## zinc-blende SiGe (F-43m), Re on Si's site, an ordered alloy, charge +1, spin 1, about Td symmetry, nucleus: Ge with 3 Si at 2.41 Å and 1 Re at 2.46 Å, 2.46 Å from the atom with the most spin, mean of 4 alike
HSE06 results
remark: a mean over unlike nuclei or directions; the isotropic part lacks core polarization
isotropic component of the germanium-73 hyperfine tensor: 12.6 MHz
anisotropic ⁷³Ge hyperfine coupling constant b (A∥ = a + 2b): 1.15 MHz

## polar o-phase of ZrO₂ (Pca2₁), (011)-oriented film under -1% epitaxial (biaxial) strain, coherent switching in which polar and spacer layers interchange
LDA results
remark: the same calculation in r2SCAN+rVV10 missed its lab check; real films switch at far lower fields
intrinsic switching field from the maximum slope of the energy path, forward: 10.1 MV/cm
backward-switching intrinsic Ec, from the steepest gradient of the energy–polarization path: 10.1 MV/cm

## amorphous multicomponent oxide with In, Ga and Zn cations in a mole ratio of 1:1:2, O atom (bonded to 2 Ga and 1 Zn; 3.44 Å from the defect) at interstitial H (charge -1; as H on metal; nearest metals Zn at 1.6 Å, Zn at 1.9 Å, Ga at 2.5 Å, Zn at 2.6 Å and Ga at 3.0 Å)
HSE06 on r²SCAN geometries results
remark: such values missed their lab check; a learned potential made the glass; usually not the lowest form at this charge
oxygen-17 quadrupolar coupling C_Q: 5.96 MHz

## a-InGaZnO₄ surface at a coverage of 6.9 OH/nm², band of the O-H stretch of hydrogen-bonded OH bonded to Ga and In (one mode per cell) at the reacting site after the step O-GaMe2* + H2O → O-GaMe(OH)* + CH4 (earlier: GaMe3 binds at O-H and loses Me as CH4), simulation cell of 1.2 nm²
rev-vdW-DF2 results
remark: not checked against measurements; one small patch, and a learned potential made the glass; the product may have lower forms
IR intensity per cell with the field normal to the surface: 3.5 km/mol

## GaAs, complex formed by a substitutional Sn impurity at the Ga site and the Ga vacancy, charge 0, spin 1, about Cs symmetry, nucleus: Ga with 4 As at 2.44 to 2.47 Å, 2.44 Å from the atom with the most spin
r²SCAN on HSE06 geometries results
remark: probably depends on the cell's size
spin-up minus spin-down electron count in the atom's Voronoi cell: 0.007 electrons

## InMe3 adsorbed on bare anatase TiO2(001), intact molecule, surface coverage 0.78 nm^-2
ωB97M-V//r²SCAN+rVV10 results
remark: not checked against measurements; partly dissociated, with a bond stretched by over 18%; the real surface's reconstruction is left out; the surface is metastable, as it has a lower form; at best metastable, as a reacted form is lower in r2SCAN+rVV10; a bond of the surface opens
adsorption energy, defined as E(adsorbate/surface) − E(surface) − E(free adsorbate): -1.85 eV

## shorted FeCAP made of (001)-oriented Pca21 Hf₀.₅Zr₀.₅O₂ and Cu(111) electrodes, 8 cation planes thick, ordered alloy, fcc Cu strained to fit the film, abrupt single-domain model, polarization counted from cubic fluorite, polarized from bottom to top, with one O moved from the film's outermost layer into the electrode at the bottom interface, one per 79 Å², neutral cell
LDA on r²SCAN+rVV10 geometries results
remark: the same calculation in r2SCAN+rVV10 missed its lab check; the moved atom left the layer that it was put in; includes the electrode's rearranging
energy cost of moving the O atom from the film into the electrode: 0.41 eV

## Mo (Im-3m), Ti-S pair (Ti on Mo's site and S on Mo's site), 108-site supercell, 4.30 Å apart, on lattice sites 4.46 Å apart, sharing 2 host neighbours
PBEsol on rescaled r²SCAN geometries results
remark: the same calculation in r2SCAN missed its lab check on indium's pairs in Cu and Ag
binding energy Eb (positive values indicate an attractive interaction): -0.013 eV

## amorphous La2Si2O7, one triplet O2 molecule, at one cell's bottleneck, in a ring of 3 La, 2 Si and 5 O atoms, centred 1.63 Å from the nearest atom of the undisturbed glass, closest contact O to O 2.34 Å
r²SCAN+rVV10 results
remark: not checked against measurements; a learned potential made the glass; bonds of the glass change; the search can miss sites where the gas takes an electron or reacts; one of the path's saddles is unconfirmed, so the barrier may be too low; a lower path may be missing
bottleneck energy of the easiest permeation path through the glass, relative to the permeant in vacuum: 2.01 eV
diffusion barrier (highest point on the lowest-barrier path through the glass, relative to the lowest-energy site): 1.73 eV
ZPE correction to the permeation barrier: 0.05 eV

## reaction of [Ce(SO₄)(H₂O)₇]²⁺ with SO₄²⁻ in water to give [Ce(SO₄)₂(H₂O)₅] and 2 H₂O, ligand, in any protonation state: sulfate
r²SCAN-D4/SMD//B3LYP-D4 with no outer waters results
remark: the same calculation in ωB97M-V/SMD missed its lab check; the method's mean absolute error on like measurements is 10.1 log units
log stability constant (log₁₀ K) at 25 °C: 18.6

## VN (#187), substitutional Zn impurity at the vanadium site
r²SCAN results
remark: not checked against measurements; a structure wasn't relaxed in its final electronic state
Zn impurity formation energy, referenced to bulk Zn and bulk V: 4.77 eV

## dimerized Si(100) (2×1) fully covered by OH/H pairs, one per dimer, with the OH groups in line along one side of the row, Cl atom (in Cl3Ge; bonded to Ge; accepting an H bond from O; one of 3 alike) of reacted GeCl4 (split into Cl3Ge (on Si) and Cl (on Si)), θ = 0.85 nm⁻²
r²SCAN ΔSCF on r²SCAN+rVV10 geometries results
remark: not checked against measurements; the surface is metastable, as it has a lower form; includes a rearrangement of the slab; other products may be lower
EB(Cl 2p3/2) − EB(Cl 2p3/2, Cl bonded to Ge in GeCl₄ gas): -2.78 eV
initial-state component of the Cl 2p3/2 binding energy shift with respect to Cl bound to Ge in gaseous GeCl₄: -1.04 eV
final-state relaxation contribution to the Cl 2p3/2 chemical shift from chlorine bonded to germanium in the free GeCl₄ molecule: -1.74 eV

## rhombohedral perovskite LaAlO₃, complex formed by a substitutional N impurity at the O site and the O vacancy, lowest-energy configuration for each charge state
HSE06 results
remark: rough, as the host's stress is far from linear; not checked against measurements
Ω_rel for q = -1 with EF at the valence-band maximum: 1.4 Å^3
trace of the relaxation volume tensor for q = -1, EF at the CBM: 2.9 Å^3
dΔE_f/dε for (001) in-plane biaxial strain (positive in tension), q = -1, εF = 0 at the VBM: 0 meV/%
strain sensitivity of the defect formation energy under [100] uniaxial tensile stress, signed minimum over orientations (q = -1, Fermi level at VBM): -78 meV/%
max ∂E_form/∂ε for [100] uniaxial stress, tension positive, maximum taken over orientations, charge state q = -1, εF = VBM: 52 meV/%

## SiF₃-Si(SiH₃)₂GeH₃ + HF reaction in water (Si-Si cleavage, SiGe cluster model), 3 extra explicit H2O, [etchant] = 1 M, associative pathway
ωB97M-V/SMD//B3LYP-D4 results
remark: this method missed its lab check; B3LYP-D4 and ωB97M-V disagree, so the saddle may be misplaced
contribution of the gas-phase electronic energy to Δ‡G at T = 25 °C: 180.1 kJ mol⁻¹
implicit solvation term in ΔG‡ (25 °C): -164.5 kJ mol⁻¹
ZPE correction to the activation free energy at 25 °C: 12.7 kJ mol⁻¹
thermal enthalpy term in the activation free energy at 25 °C: -4.5 kJ mol⁻¹
ΔG‡ − ΔH‡ at 25 °C (entropic term, −TΔS‡): 63.6 kJ mol⁻¹

## V on Ru's site in amorphous Ru37Ta37N26, mean over sites
RPBE on r²SCAN geometries results
remark: not checked against measurements; a learned potential made the glass; only 1 site gave a value; sites were chosen for an easy hop of the host's atom
binding energy with an adjacent ruthenium vacancy, positive when binding is favorable: 0.46 eV
excess activation energy of vacancy-mediated hopping over Ru's own (hop barrier difference less vacancy binding): -0.96 eV

## InP, antisite In on the P sublattice, charge -2, atom: P with 4 In at 2.52 to 2.59 Å, 4.3 Å from the defect
r²SCAN results
ground-state Bader charge of P: -0.83 e
shift in the QTAIM atomic charge of P from its value in the defect-free crystal: -0.01 e

## the reaction SiCl2N(C(CH3)(NCH(CH3)2))(CH(CH3)2)* → iPr-amd* + SiCl2* on Ni/Si-terminated NiSi(010) (axes b < a < c), iPr-amd: N,N'-diisopropylacetamidinate
rev-vdW-DF2 results
remark: this method missed its lab check; the surface itself rearranges
Ea from the adsorbed reactant: 0.52 eV

## wurtzite ZnO (P63mc), Pd on Zn's site, charge 0, spin 1, about Cs symmetry, nucleus: Zn with 4 O at 1.97 to 1.98 Å, 3.2 Å from the atom with the most spin
HSE06 results
remark: the isotropic part lacks core polarization
isotropic part of the zinc-67 hyperfine coupling: -2.18 MHz
Zn-67 anisotropic HFCC A_dip (A∥ = A_iso + 2A_dip): -0.19 MHz

## ZnTe (F-43m) with 6.25% of the Zn atoms replaced by Cu (1.1×10²¹ cm⁻³), without spin-orbit coupling, r2SCAN+rVV10 cell size and shape kept as before doping, periodically spaced neutral dopants
r²SCAN results
remark: the same calculation in HSE06 missed its lab check; the mass is rough, as the band is strongly mixed
hole effective mass from the plasma frequency: 0.577 mₑ
Drude plasma frequency: 1.63 eV

## the reaction IrCp(CO)2* → Ir(CO)2* + (Cp)* on Ir(111) precovered with 1.9 (Cp) per nm², 1.61 nm² cell
r²SCAN+rVV10//rev-vdW-DF2 results
remark: the same calculation in rev-vdW-DF2 missed its lab check on clean surfaces' barriers; an adsorbate's ring lies on the surface, and has nearly left its metal; the layer has a lower arrangement that the search missed
Ea from the adsorbed reactant: 0.65 eV

## Ag(111) (clean), band of the antisymmetric deformation of CH3 bonded to Si (mixed with the antisymmetric deformation of CH3 bonded to N; 6 modes per cell) at the reacting site after the step SiMe3(NMe2) → SiMe3* + NMe2*, simulation cell of 1.2 nm²
rev-vdW-DF2 results
remark: such values missed their lab check in r2SCAN+rVV10; the product may have lower forms
intensity-weighted mean harmonic frequency: 1397 cm^-1

## Al(111) (clean), band of the C-H stretch of CH3 bonded to N (the lower in wavenumber of 2 such; one mode per cell) at the reacting site after the step SiMe3(NMe2) → SiMe3* + NMe2*, simulation cell of 1.1 nm²
rev-vdW-DF2 results
remark: such values missed their lab check in r2SCAN+rVV10; the product may have lower forms
band position (harmonic approximation): 2830 cm^-1

## product complex of the gas-phase protolysis Co(EtCp)2 + HI → Co(EtCp)I + EtCpH, doublet; EtCpH: 1-ethylcyclopentadiene
r²SCAN-D4//ωB97X-D3(BJ) results
remark: not checked against measurements
H(298 K) − ΣH(free reactants, 298 K): -63.7 kJ mol⁻¹

## ScCp2Cl adsorbed on Al/Sc-terminated Al3Sc(111) precovered with 10.3 Sc per nm², A = 2.03 nm²
r²SCAN+rVV10//rev-vdW-DF2 results
remark: the same calculation in rev-vdW-DF2 missed its lab check on clean surfaces; the program warned about an electronic state; an adsorbed state may be short-lived; it may split as it lands; it binds differently on the clean surface
change in adsorbate binding energy from the clean surface (positive = weakened, negative = strengthened): -1.96 eV